DFT results

H3GaNF3 (Aem2, no. 39) (biaxially strained by +2.25% in the (010) plane) was studied in PET-OMat-S+D3(BJ) (machine-learned potential), where its strain-induced change in total energy equals 2.125 meV/atom and its ⟨σ_∥⟩ (tension positive) equals 1.612 GPa.
Mg2VO3 (Immm) (-2% uniaxial strain along [010]) was studied in PET-OMat-S+D3(BJ) (machine-learned potential), where its strain-induced change in total energy equals 4.051 meV/atom and its uniaxial stress σ (positive in tension) equals -7.017 GPa.
LiZn2GaS4 (I-42m, no. 121) (biaxially strained by -0.8% in the (100) plane) was studied in MACE-MPA-0+D3(BJ) (machine-learned potential), where its strain-induced change in total energy equals 0.563 meV/atom and its ⟨σ_∥⟩ (tension positive) equals -0.584 GPa.
Within PET-OMat-S (machine-learned potential), Mo4Au3O12 (Im-3, no. 204) (under biaxial strain of +2% in the (001) plane, other dimensions fixed) is found to have a strain-induced change in total energy of 11.95 meV/atom and a ⟨σ_∥⟩ (tension positive) of 7.241 GPa.
SnGe4Si7 (Cm, no. 8) (under biaxial strain of -3% in the (010) plane, other dimensions fixed) was studied in DFT-PBEsol, where its strain-induced change in total energy equals 26.06 meV/atom and its ⟨σ_∥⟩ (tension positive) equals -6.686 GPa.
Sr3Mg2Ag2Bi4 (P-3m1, no. 164) (biaxially strained by +1.2% in the (0001) plane) was studied in DFT-PBEsol, where its strain-induced change in total energy equals 2.712 meV/atom and its ⟨σ_∥⟩ (tension positive) equals 1.198 GPa.
stannite Cu2ZnSiS4 (I-42m) (+1.6% biaxial strain in the (110) plane, other dimensions held) was studied in PET-OMat-S (machine-learned potential), where its strain-induced change in total energy equals 5.344 meV/atom and its ⟨σ_∥⟩ (tension positive) equals 2.808 GPa.
Within PET-OMat-S (machine-learned potential), hexagonal gadolinium sesquioxide (under biaxial strain of +1.6% in the (11-20) plane, other dimensions fixed) is found to have a strain-induced change in total energy of 6.370 meV/atom and a ⟨σ_∥⟩ (tension positive) of 4.214 GPa.
Within PET-OMAD-S (machine-learned potential), VCrB2 (Amm2, no. 38) (biaxially strained by +1.5% in the (001) plane) is found to have a strain-induced change in total energy of 7.006 meV/atom and a ⟨σ_∥⟩ (tension positive) of 8.534 GPa.
Rb2LiCrI6 (P-3m1, no. 164) (biaxially strained by -2.25% in the (0001) plane) was studied in MACE-MPA-0 (machine-learned potential), where its strain-induced change in total energy equals 3.142 meV/atom and its ⟨σ_∥⟩ (tension positive) equals -0.597 GPa.
MgAg2TeSe4 (Imma, no. 74) (under biaxial strain of +1% in the (010) plane, other dimensions fixed) was studied in DFT-PBEsol, where its strain-induced change in total energy equals 1.939 meV/atom and its ⟨σ_∥⟩ (tension positive) equals 1.453 GPa.
Within PET-OMat-S (machine-learned potential), scheelite scandium orthovanadate (-0.8% strain applied along the [110] axis) is found to have a strain-induced change in total energy of 0.076 meV/atom and a uniaxial stress σ (positive in tension) of -0.295 GPa.